First-principles data

r2SCAN meta-GGA run on Cu3SbSe4 [I-42m] finished: magnetic moment = 0.0 μB per atom